Calculated properties

Crystal, Case, Theory, Remark, Initial-state O 1s core-level binding energy shift relative to the O average in the defect-free film [eV], Defect-induced initial-state shift in the O 1s binding energy of the same atom [eV]
am-InGaZnO4, "O atom (bonded to 1 In, 1 Ga and 1 Zn; 3.98 Å from the defect) at interstitial H (charge -1; as H on metal; nearest metals Zn at 1.7 Å, Zn at 1.7 Å, Ga at 2.2 Å, In at 2.8 Å and In at 3.0 Å)", r²SCAN, "not checked against measurements; a learned potential made the glass; usually not the lowest form at this charge; without the cell's charged background, about 0.2 eV higher per unit of positive charge; with the core hole its sign may differ", -0.27, -0.05